Computed values

PBEsol on HSE06 geometries run on o-HfO2 (Pca21), Zr_{Hf}, charge -1, spin 1/2, about C1 symmetry, nucleus: Hf with 7 O at 2.07 to 2.34 Å, 3.27 Å from the atom with the most spin (remark: the electron may be partly the host's own) finished: spin density integrated over the atom's Voronoi cell = 0.106 electrons
PBEsol on HSE06 geometries run on zinc-blende SiC, Al_{Si}–B_{C} center, 3C polytype, charge -1, spin 1/2, about C3v symmetry, nucleus: Si with 4 C at 1.86 to 1.90 Å, 4.89 Å from the atom with the most spin, mean of 3 alike finished: spin density integrated over the atom's Voronoi cell = 0.008 electrons